Computed values

r2SCAN run on amorphous In-Ga-O with In:Ga = 1:2, O atom (bonded to 3 Ga; 2.69 Å from the defect) at an O vacancy holding one H (charge +1; as H on metal; the missing O was bonded to 2 Ga; nearest metals Ga at 1.8 Å, Ga at 2.0 Å, Ga at 2.7 Å, In at 3.3 Å and In at 3.6 Å) (remark: such values missed their lab check; a learned potential made the glass) finished: quadrupole coupling C_Q of ¹⁷O = 5.92 MHz, field-gradient asymmetry η = 0.62
r2SCAN run on amorphous oxide with a metal composition of In:Ga:Zn = 1:4:1, O atom (bonded to 1 In and 2 Ga at 1.82 to 2.10 Å), no defects, quench #6 (remark: such values missed their lab check; a learned potential made the glass) finished: quadrupole coupling C_Q of ¹⁷O = 5.64 MHz, field-gradient asymmetry η = 0.73
r2SCAN run on amorphous Ga-Zn-O with Ga:Zn = 2:1, O atom (bonded to 3 Ga; 3.17 Å from the defect) at an O vacancy (charge +2; the missing O was bonded to 2 Ga and 1 Zn; nearest metals Ga at 2.0 Å, Ga at 2.4 Å, Zn at 2.9 Å, Ga at 3.0 Å and Zn at 3.7 Å) (remark: such values missed their lab check; a learned potential made the glass; includes a lasting rearrangement of the glass) finished: quadrupole coupling C_Q of ¹⁷O = 5.05 MHz, field-gradient asymmetry η = 0.25
HSE06 on r²SCAN geometries run on amorphous In-Ga-Zn oxide (In:Ga:Zn = 3:2:1), O atom (bonded to 2 In and 2 Ga at 2.04 to 2.23 Å), defect-free, quenched sample 7 (remark: such values missed their lab check; a learned potential made the glass) finished: quadrupole coupling C_Q of ¹⁷O = -2.30 MHz
HSE06 on r²SCAN geometries run on amorphous Ga-Zn-O with Ga:Zn = 1:1, O atom (bonded to 1 Ga and 2 Zn at 1.87 to 1.99 Å), no defects, quench #5 (remark: such values missed their lab check; a learned potential made the glass) finished: quadrupole coupling C_Q of ¹⁷O = -4.51 MHz